compound; space group; system; method; result
Zr3Os2Hg2; R3, #146; -; DFT-r2SCAN; total magnetic moment per atom 0.0 Bohr magnetons per atom
BaCu4Se3; P4/mmm; -; DFT-r2SCAN; B_0 69 GPa
Na2BiCu4O8; P2/c, #13; -; DFT-r2SCAN; average volume per atom 13 Å3/atom
Sr3AsCl3; Pm-3m, #221; -; r2SCAN+rVV10; total magnetic moment per atom 0.0 Bohr magnetons per atom
Gd2ZrO5; Cmcm, #63; -; DFT-HSE06; calculated min. direct gap 5.59 eV
InNb2CS2; R-3m; -; DFT-r2SCAN; B_0 83 GPa
ScPd11Ag24; Cm, #8; without spin polarization; DFT-r2SCAN; "ρ 10.61 g/cm³; atomisation energy per atom 3.39 eV/atom; N(E_F) 0.297 per eV per atom"
WGa4(211) surface; Im-3m, #229; -; DFT-r2SCAN; surface energy 1.7 J/m2
CsYTe2; P63/mmc, #194; -; r2SCAN+rVV10; B_0 31 GPa
Ga2Si5O13; C2/c; -; DFT-HSE06; calculated E_gap 6.7 eV
VRu3; P-3m1, #164; -; DFT-r2SCAN; "shear elastic modulus 106 GPa; tensile modulus 284 GPa"
RbErS2; R-3m, #166; -; DFT-r2SCAN; heat of formation -2.2 eV/atom
Sr2Si3O8; P21/c, #14; -; DFT-r2SCAN; "STH binding energy 1.26 eV; self-trapped hole (STH) level above E_v 2.83 eV; O-site self-trapped hole (STH) level above the valence band edge 2.83 eV"
Y5Ni8Cu4; Imm2, #44; He(i) center; DFT-r2SCAN; He-induced change in net cell magnetic moment (one atom added) 0.00 Bohr magnetons
ordered ZnSn0.5Si0.5As2(102) surface; I-4, #82; -; DFT-r2SCAN; surface energy 0.7 J/m2
HfTiW2C4; P-3m1; (10-10) surface; DFT-r2SCAN; surface energy 2.9 J/m2